{"formula": "reaction HCOOH* + F* → HCOO* + HF* on the Ir(100) surface", "xc": "r2SCAN+rVV10//rev-vdW-DF2", "remark": "not checked against measurements", "reaction energy relative to isolated adsorbed species, without coadsorbate interactions [eV]": -0.24}
{"formula": "reaction MoO2(acac)2* → MoO2(acac)* + acac* on Mo(110) precovered with 4.6 H per nm²", "case": "1.75 nm² cell, acac: acetylacetonate", "xc": "harmonic transition-state theory on rev-vdW-DF2", "remark": "this method missed its lab check on clean surfaces' barriers; an adsorbed state may be short-lived; the barrier may be too high, as the path starts above the reactants' lowest state; only an estimate, as no saddle converged; may be too fast, as any rise to the separated fragments isn't counted; further bonds break past the saddle", "log10 k_fwd (s⁻¹) at 200 °C": 2.0, "log10 k_fwd (s⁻¹) at 300 °C": 4.0, "log10 k_fwd (s⁻¹) at 400 °C": 5.3}
{"formula": "gas-phase dissociative ionization e⁻ + MgCp(tBu) → MgCp + tBu⁺ + 2 e⁻", "xc": "B2GP-PLYP-D3(BJ)//ωB97X-D3(BJ)", "remark": "not checked against measurements", "thermodynamic threshold energy at 0 K [eV]": 8.79}
{"formula": "diffusion of the pair of substitutional S and a vacancy on Si sites in bulk CoSi2", "xc": "RPBE", "remark": "the same calculation in r2SCAN missed its lab check", "activation energy for migration [eV]": 1.73}
{"formula": "titanium trialuminide (Al₃Ti)", "sg": "I4/mmm", "case": "suspended (112)-oriented film, 0.91 nm in thickness,, D0₂₂ (tI8) structure, thickness 4 atomic layers", "xc": "PBEsol on rescaled r2SCAN geometries", "remark": "not checked against measurements", "per-atom excess energy E_exc vs. bulk (0 K) [eV per atom]": 0.355, "excess energy per unit nominal surface area at 0 K [J/m^2]": 1.67}
{"formula": "a 5-atom Mn cluster on bare RuAl(110)", "case": "lowest flat-lying form", "xc": "DFT (PBEsol)", "shortest Mn-Mn bond length in the cluster [angstrom]": 2.43, "shortest distance to a surface Ru atom [angstrom]": 2.42, "net atomic charge summed over the cluster, Bader method [e]": 0.83, "net spin magnetization of the cluster by Hirshfeld partitioning [μ_B]": 11.4, "adhesion energy from a single-point free-cluster reference at the supported geometry (positive if bound) [eV]": 14.10}
{"formula": "m-hafnium(IV) oxide", "case": "(Al_Hf + Nb_Hf) complex, charge +1, spin 1/2, about C1 symmetry, nucleus: Hf with 7 O at 2.03 to 2.32 Å, 2.32 Å from the atom with the most spin", "xc": "HSE06 hybrid DFT", "remark": "a lower, rearranged state exists", "Voronoi spin population of the atom [electrons]": -0.009, "PAW-sphere p spin population of the atom [electrons]": -0.001, "d-orbital spin population in the atom's PAW sphere [electrons]": -0.008}
{"formula": "slab of Si(001) with an otherwise unterminated 2×1 surface", "case": "band of the symmetric Si-H stretch of SiH2 bonded to two Ge (one mode per cell) at the reacting site before the step SiH2* → SiH* + H* (bridging neighbouring atoms of two dimers in one row (Ge and Ge)), cell area 2.4 nm²", "xc": "rev-vdW-DF2", "average bond length for the stretching mode [angstrom]": 1.503}
{"formula": "Al₄Sb₃As", "sg": "P4̄3m", "case": "aluminum-site vanadium, ordered structure, atoms exchanged with the bulk elements", "xc": "r2SCAN+rVV10 with HSE06 band edges", "remark": "not checked against measurements", "formation energy for E_F in the middle of the band gap [eV]": 1.20, "thermodynamically stable charge state at E_F = E_VBM + E_g/2 [e]": 0.00}
{"formula": "polar orthorhombic (Pca21) ZrO2 with Zn on 3.12% of the cation sites and W on 3.12% of the cation sites", "case": "stress-free, one quasi-random Zr30ZnWO64 cell, uniform polarization reversal with the polar and spacer layers swapping roles", "xc": "r2SCAN+rVV10", "mean anion displacement between the two polarization states, relative to the cations [angstrom]": 0.560, "mean effective charge of an anion over its switching displacement [e]": -1.98}
{"formula": "gas-phase proton-transfer reaction MoI₄ + H₂O₂ → Mo(OOH)I₃ + HI", "xc": "ωB97M-V//ωB97X-D3(BJ)", "remark": "this method missed its lab check on activation energies", "enthalpy barrier at 298 K with respect to the free reactants on the triplet potential energy surface [kJ/mol]": 22.6}
{"formula": "zinc monoxide (ZnO)", "case": "(Li_Zn + S_O) complex, charge 0, spin 1/2, about Cs symmetry, nucleus: Zn with 3 O at 1.94 to 1.95 Å and 1 S at 2.28 Å, 2.28 Å from the atom with the most spin, mean of 2 alike", "xc": "r2SCAN on HSE06 geometries", "remark": "this charge is never the stable one", "zinc-67 nuclear quadrupole coupling constant (NQCC) [MHz]": 13.8, "Voronoi spin population of the atom [electrons]": 0.013}
{"formula": "Hf(NMe2)4 adsorbed on amorphous Ta2O5 with 4.7 OH per nm²", "case": "not dissociated, surface concentration 0.79E14 cm-2", "xc": "r2SCAN+rVV10", "remark": "one small patch, and a learned potential made the glass; the surface is metastable, as it has a lower form; at best metastable, as a reacted form is lower in r2SCAN+rVV10", "net Bader charge of the adsorbate [e]": 0.17, "adsorption-induced vacuum level shift [eV]": 0.02}
{"formula": "(110) face of zinc-blende ZnS covered with one H₂S per outermost zinc atom, with one in three molecules dissociated into SH and H", "case": "band of the wag of SH2 bonded to Zn (mixed with the rock of SH2 bonded to Zn; the higher in wavenumber of 2 such; one mode per cell) at the reacting site before the step S-H* + SiMe3(NMe2) → S-SiMe3* + HNMe2, cell area 1.2 nm²", "xc": "rev-vdW-DF2", "wave number (harmonic) [cm⁻¹]": 616}
{"formula": "amorphous HfO₂ on an amorphous InGa₃Zn₂O₈ substrate", "case": "Ga atom (bonded to 4 O at 1.84 to 1.90 Å; 2.0 Å from the defect's centre; 1.8 Å into the amorphous InGa3Zn2O8 from the interface) at C on O's site with added H (charge +7; 2.9 Å into the amorphous InGa3Zn2O8 from the interface) in a stack", "xc": "PBEsol ΔSCF on HSE06 geometries", "remark": "atoms' shifts narrowly missed their lab check; one small model of the interface; includes a wider rearrangement of the stack; an unsure alignment; atoms move off their sites", "Ga 2p chemical shift relative to the same atom in the absence of the defect [eV]": 1.46, "Ga 2p initial-state shift referenced to the same atom without the defect [eV]": 1.33, "contribution of final-state screening to the gallium 2p XPS shift compared with the same atom without the defect [eV]": 0.13}
{"formula": "C-type yttrium sesquioxide", "case": "Sb_Y, charge -3, spin 1/2, on the Y site with 6 O at a mean 2.28 Å, about C2 symmetry, nucleus: O with 1 Sb at 2.15 Å and 3 Y at 2.15 to 2.18 Å, 2.15 Å from the atom with the most spin, mean of 2 alike", "xc": "HSE06 hybrid DFT", "remark": "this charge is never the stable one", "¹⁷O A-tensor eigenvalue of smallest magnitude [MHz]": -10.7, "¹⁷O A-tensor eigenvalue of intermediate magnitude [MHz]": -11.8, "largest-magnitude principal value of the ¹⁷O hyperfine tensor [MHz]": -50.5, "core spin-polarisation contribution to A_iso(¹⁷O) [MHz]": 10.1}
{"formula": "HfSiO4", "sg": "I41/amd", "case": "P on Si's site next to Ti on Hf's site, charge 0, spin 1/2, about C2v symmetry, nucleus: Hf with 8 O at 2.11 to 2.27 Å, 3.71 Å from the atom with the most spin, mean of 2 alike", "xc": "HSE06 hybrid DFT", "remark": "hardly checked against measurements for such a metal; the isotropic part lacks core polarization", "Hf-177 isotropic HFCC [MHz]": 3.48, "axial part (A∥ − A_iso)/2 of the ¹⁷⁷Hf hyperfine tensor [MHz]": 0.33}
{"formula": "hydroxylated α-cristobalite SiO₂(101) (4.9 OH/nm², as single silanols) with 0.6 HF/nm² added", "case": "recoil ejection of SiF from the surface, recoil group: whole SiF, direction: outward normal, Si-O bonds to surface: 3, depth of group's Si below highest atom: 3.13 Å, cell: 1.63 nm², temperature: 0 K", "xc": "HSE06 on r2SCAN geometries", "remark": "not checked against measurements", "energy to remove a neutral SiF fragment to infinity without any relaxation [eV]": 16.07}
{"formula": "amorphous In-Zn oxide (In:Zn = 5:1)", "case": "In atom (bonded to 6 O; to 5 O without the defect; 3.50 Å from the defect) at interstitial H (charge -1; as a hydroxyl; nearest metals Zn at 2.2 Å, In at 2.4 Å, In at 2.5 Å, In at 2.7 Å and In at 3.1 Å)", "xc": "r2SCAN meta-GGA", "remark": "such values missed their lab check, which had only other elements; a learned potential made the glass; the structure isn't a minimum in HSE06; it may ionize in a larger cell; metals trap two of the electrons, and in HSE06 such forms are almost never as stable as charge +1; includes a lasting rearrangement of the glass", "¹¹⁵In quadrupolar coupling constant C_Q [MHz]": -251, "quadrupolar asymmetry parameter η_Q": 0.81}
{"formula": "monoclinic zirconium(IV) oxide", "case": "(C_O + Ta_Zr) complex, charge state 0, total spin 1/2, O site with CN = 4 (avg. O–Zr 2.21 Å), point group ≈ C1", "xc": "DD-PBE0 on HSE06 geometries", "remark": "this charge is never the stable one", "net unpaired spin on all carbon atoms combined [electrons]": 0.68, "net unpaired spin on all oxygen atoms combined [electrons]": 0.20, "net unpaired spin on all tantalum atoms combined [electrons]": -0.01, "net unpaired spin on all zirconium atoms combined [electrons]": 0.12}
{"formula": "germanium (Ge)", "case": "Mnᵢ, at the measured lattice, charge +1, spin 2, about C3v symmetry, nucleus: Mn with 10 Ge at 2.46 to 2.89 Å, part of the defect and with the most spin", "xc": "DD-PBE0 on HSE06 geometries", "remark": "not checked against measurements", "⁵⁵Mn NQCC (eQV_zz/h) [MHz]": -47.2}
{"formula": "Ga₂O₃ (amorphous)", "case": "Ga atom (bonded to 5 O at 1.78 to 2.31 Å), non-defective cell, melt-quench realization 5", "xc": "HSE06 on r2SCAN geometries", "remark": "such values missed their lab check; a learned potential made the glass", "⁷¹Ga NMR quadrupolar coupling parameter C_Q [MHz]": -28.8}
{"formula": "S vacancy near the interface between amorphous Al₂O₃ and monolayer MoS₂, Al₂O₃ on top", "case": "1.5 Å into the monolayer MoS2 from interface 1, at a site bonded to 3 Mo, Fermi level at the VBM of monolayer MoS2, against orthorhombic S8", "xc": "HSE06+D3(BJ)", "remark": "one site in one model; not checked against measurements", "formation energy, charge state +1 [eV]": 3.42, "formation energy, charge state 0 [eV]": 3.53, "formation energy, charge state -2 [eV]": 6.99}
{"formula": "the reaction Mo((CH3)3CN)2(N(CH3)2)2* + H* → Mo((CH3)3CN)2(N(CH3)2)* + HN(CH3)2* on Si-terminated tetragonal MoSi2(112) precovered with 4.8 H per nm²", "case": "1.65 nm² cell", "xc": "rev-vdW-DF2", "remark": "the surface itself rearranges", "molybdenum-nitrogen distance in the activated complex (bond being broken) [angstrom]": 3.80, "d(N–H) at the transition state for the incipient bond [angstrom]": 1.51, "imaginary frequency of the transition state (magnitude, rigid slab) [cm⁻¹]": 1079, "Bader charge on the adsorbate in the transition state (net) [e]": -0.77, "zero-point vibrational energy correction to the forward reaction barrier [eV]": -0.10}